DFT results

ThGeP2N6 in P1, window: 770 1250 by r2SCAN meta-GGA -> wavenumber of the most intense infrared band in the 770–1250 cm⁻¹ region 925 cm-1, I_IR of the most intense line in the range 770–1250 cm⁻¹ 1597 km/mol per formula unit, summed intensity of all IR-active modes within 770–1250 cm⁻¹ per unit volume 56.13 km/mol per Å³, fraction of the full-spectrum IR intensity in the strongest line between 770 and 1250 cm⁻¹ 13 %, maximum phonon frequency ω_max at the Gamma point (no NAC) 1030 cm-1
ScPO4 in Cmcm by r2SCAN meta-GGA -> wavenumber of the most intense infrared band in the 770–1250 cm⁻¹ region 909 cm-1, fraction of the full-spectrum IR intensity in the strongest line between 770 and 1250 cm⁻¹ 22 %, I_IR of the most intense line in the range 770–1250 cm⁻¹ 1318 km/mol per formula unit, summed intensity of all IR-active modes within 770–1250 cm⁻¹ per unit volume 49.84 km/mol per Å³
YSiB3O8 in P2_1/c by r2SCAN meta-GGA (remark: with a line 89% as strong at 853 cm⁻¹) -> wavenumber of the most intense infrared band in the 770–1250 cm⁻¹ region 968 cm-1
Be2SiO4 in R-3 by r2SCAN meta-GGA -> wavenumber of the most intense infrared band in the 770–1250 cm⁻¹ region 900 cm-1, fraction of the full-spectrum IR intensity in the strongest line between 770 and 1250 cm⁻¹ 15 %, I_IR of the most intense line in the range 770–1250 cm⁻¹ 887 km/mol per formula unit, summed intensity of all IR-active modes within 770–1250 cm⁻¹ per unit volume 35.40 km/mol per Å³
Li2Al2Si3O10 in P3_121 by r2SCAN meta-GGA -> wavenumber of the most intense infrared band in the 770–1250 cm⁻¹ region 1000 cm-1, fraction of the full-spectrum IR intensity in the strongest line between 770 and 1250 cm⁻¹ 20 %, I_IR of the most intense line in the range 770–1250 cm⁻¹ 2440 km/mol per formula unit, summed intensity of all IR-active modes within 770–1250 cm⁻¹ per unit volume 35.82 km/mol per Å³
dehydrated K-natrolite (K2Al2Si3O10) by r2SCAN meta-GGA -> wavenumber of the most intense infrared band in the 770–1250 cm⁻¹ region 957 cm-1, fraction of the full-spectrum IR intensity in the strongest line between 770 and 1250 cm⁻¹ 14 %, I_IR of the most intense line in the range 770–1250 cm⁻¹ 1426 km/mol per formula unit, summed intensity of all IR-active modes within 770–1250 cm⁻¹ per unit volume 25.28 km/mol per Å³
CaB2O4 in I-4 by r2SCAN meta-GGA -> wavenumber of the most intense infrared band in the 770–1250 cm⁻¹ region 847 cm-1, I_IR of the most intense line in the range 770–1250 cm⁻¹ 1787 km/mol per formula unit, summed intensity of all IR-active modes within 770–1250 cm⁻¹ per unit volume 64.53 km/mol per Å³
ScSiB3O8 in P2_1/c by r2SCAN meta-GGA -> wavenumber of the most intense infrared band in the 770–1250 cm⁻¹ region 954 cm-1, fraction of the full-spectrum IR intensity in the strongest line between 770 and 1250 cm⁻¹ 10 %, I_IR of the most intense line in the range 770–1250 cm⁻¹ 1323 km/mol per formula unit, summed intensity of all IR-active modes within 770–1250 cm⁻¹ per unit volume 85.15 km/mol per Å³
LiBO2 in Pna2_1 by r2SCAN meta-GGA -> wavenumber of the most intense infrared band in the 770–1250 cm⁻¹ region 878 cm-1, fraction of the full-spectrum IR intensity in the strongest line between 770 and 1250 cm⁻¹ 20 %, I_IR of the most intense line in the range 770–1250 cm⁻¹ 667 km/mol per formula unit, summed intensity of all IR-active modes within 770–1250 cm⁻¹ per unit volume 84.23 km/mol per Å³